Chromium in an interstitial position in tetragonal ordered In0.5Al0.5P [P-4m2] was studied in DD-RSH-CAM, where its r_min(Cr–P), charge state q = +2 equals 2.41 Å and its r_min(Cr–P), charge state q = +1 equals 2.46 Å.
Within r2SCAN, cubic BAs (boron monoarsenide) [F-43m] (fully relaxed (001)[110] shear deformation) is found to have a length of the most stretched B–As bond at 0% shear strain of 2.072 Å, a length of the most stretched B–As bond at 1.4% shear strain of 2.082 Å, a length of the most stretched B–As bond at 3.5% shear strain of 2.097 Å, a length of the most stretched B–As bond at 7% shear strain of 2.123 Å, a length of the most stretched B–As bond at 10.5% shear strain of 2.153 Å and a length of the most stretched B–As bond at 14% shear strain of 2.188 Å.
Within PBE0-D3(BJ)/SMD//B3LYP-D4 with no outer waters and a literature proton hydration energy, the ionization of C4H5O5⁻ to its conjugate base C4H4O5²⁻ and H⁺ in aqueous solution (ligand, in any protonation state: L-malate) (remark: the same calculation in ωB97M-V/SMD missed its lab check; the method's mean absolute error on like measurements is 3.8 log units) is found to have an ionisation constant pKa at 25 °C of 9.0.
the aqueous conversion of [Cu(C2H3O3)(H2O)] (T-shaped, singlet, ligand bound by 1 alcohol OH and 1 carboxyl O, protonated at coordinated alcohol O) to [Cu(C2H3O3)(H2O)2] (T-shaped, singlet, ligand bound by 1 carboxyl O, protonated at alcohol O) (balanced by liquid water; ligand, in any protonation state: glycolate) was studied in ωB97M-V/SMD//B3LYP-D4 with 12 explicit outer waters and a learned potential's vibrations (remark: not checked against measurements; unsure by about 10 kJ/mol), where its ΔG°(25 °C) equals 9.0 kJ mol⁻¹.
Within r2SCAN+rVV10, vacancy-compensated La-doped ZrO2 in the antipolar Pbca structure, 6.25% La on cation sites, 1.56% V_O on O sites (epitaxially strained to the (111) plane of the polar phase at -3% biaxial strain, in its own lowest-energy orientation, single Zr30La2O63 SQS) (remark: not checked against measurements) is found to have a shortest cell edge in the pseudocubic setting of 5.007 Å, an intermediate pseudo-cubic cell parameter of 5.067 Å and a max(apc, bpc, cpc) of 5.234 Å.
A complex of a vacancy on the aluminum sublattice and magnesium on the aluminum site in wurtzite aluminium nitride (charge 0, spin 1, about Cs symmetry, nucleus: Al with 4 N at 1.87 to 1.88 Å, 3.81 Å from the atom with the most spin, mean of 2 alike) was studied in PBEsol on HSE06 geometries (remark: the ground state is unsure; may be spin-contaminated; the isotropic part lacks core polarization), where its ²⁷Al Fermi contact coupling A_iso equals -11.8 MHz and its b(²⁷Al) = (A∥ − A_iso)/2 equals 0.55 MHz.
Within r2SCAN, an O atom (bonded to 2 In and 1 Ga; 2.53 Å from the defect) at interstitial H (charge -1; as a hydroxyl; nearest metals Ga at 2.3 Å, Ga at 2.7 Å, Ga at 2.7 Å, Ga at 2.7 Å and In at 2.8 Å) in amorphous In-Ga oxide (In:Ga = 1:5) (remark: not checked against measurements; a learned potential made the glass; metals trap two of the electrons, and in HSE06 such forms are almost never as stable as charge +1; includes a lasting rearrangement of the glass; without the cell's charged background, about 0.2 eV higher per unit of positive charge; with the core hole its sign may differ) is found to have an initial-state O 1s core-level shift (CLS) from the mean O binding energy in the defect-free film of -0.32 eV and an initial-state O 1s core-level binding energy shift relative to the same atom in the defect-free structure of 0.21 eV.
Within G0W0@ωB97X-D3(BJ)//ωB97X-D3(BJ), gaseous InCl2(iPr-amd) (name: dichloro(N,N'-diisopropylacetamidinato)indium) (remark: not checked against measurements) is found to have a binding energy of occupied level 8 counted down from the HOMO, degenerate levels counted once of 13.2 eV, a binding energy of occupied level 9 counted down from the HOMO, degenerate levels counted once of 13.3 eV, a binding energy of occupied level 10 counted down from the HOMO, degenerate levels counted once of 14.0 eV, a binding energy of occupied level 11 counted down from the HOMO, degenerate levels counted once of 14.0 eV, a binding energy of occupied level 12 counted down from the HOMO, degenerate levels counted once of 14.6 eV and a binding energy of occupied level 13 counted down from the HOMO, degenerate levels counted once of 15.2 eV.